First-principles data

Compound  Symmetry  Method  Remark  vt (polycrystal) [km s⁻¹]  Elastic Debye temperature θD [K]
BaNi2Sn2O7  I4/mmm  DFT (PBEsol)  not the ground state  3.340  483.3
monoclinic Ag4 Al3 In1 Mg2 Sr2  Cm  PET-MAD-S 1.6 (machine-learned potential)  -  2.263  264.1
monoclinic Na4 Ni3 Pd3  Cm  PET-OMat-S (machine-learned potential)  -  2.058  255.8
InAlB2N4  Pm  r2SCAN meta-GGA  -  4.386  701.9